Computed values

1. monoclinic C1 Ru2 Si2 Sr2 (space group C2/m): r²SCAN Bader partial charge averaged over Sr sites 1.39 e, Bader partial charge averaged over Ru sites -0.73 e, Bader partial charge averaged over Si sites -0.17 e, Bader partial charge averaged over C sites -0.99 e
2. hexagonal Au2 Ca1 (space group P6_3/mmc): r²SCAN Bader partial charge averaged over Ca sites 1.47 e, Bader partial charge averaged over Au sites -0.73 e
3. cubic Ca1 O4 Pt3 (space group Pm-3n): r²SCAN Bader partial charge averaged over Ca sites 1.60 e, Bader partial charge averaged over Pt sites 0.82 e, Bader partial charge averaged over O sites -1.01 e
4. tetragonal Al4 Cu3 Pt1 Y2 (space group P-4m2): r²SCAN Bader partial charge averaged over Y sites 1.72 e, Bader partial charge averaged over Pt sites -2.70 e, Bader partial charge averaged over Cu sites -1.95 e, Bader partial charge averaged over Al sites 1.28 e
5. orthorhombic Ba1 Ga1 Sr2 (space group Cmcm): r²SCAN Bader partial charge averaged over Ba sites 0.87 e, Bader partial charge averaged over Sr sites 0.91 e, Bader partial charge averaged over Ga sites -2.69 e
6. rhombohedral Ag2 As1 Cl6 Na1 (space group R3): r²SCAN+rVV10 Bader partial charge averaged over Na sites 0.88 e, Bader partial charge averaged over Ag sites 0.63 e, Bader partial charge averaged over As sites 1.37 e, Bader partial charge averaged over Cl sites -0.58 e
7. tetragonal Al1 Ca2 Ge3 Ir4 (space group P-4m2): r²SCAN Bader partial charge averaged over Ca sites 1.44 e, Bader partial charge averaged over Ir sites -1.44 e, Bader partial charge averaged over Al sites 1.99 e, Bader partial charge averaged over Ge sites 0.30 e
8. cubic Cd1 Cr4 Mn1 Se8 (space group F-43m): r²SCAN Bader partial charge averaged over Cd sites 0.81 e, Bader partial charge averaged over Mn sites 1.15 e, Bader partial charge averaged over Cr sites 1.28 e, Bader partial charge averaged over Se sites -0.89 e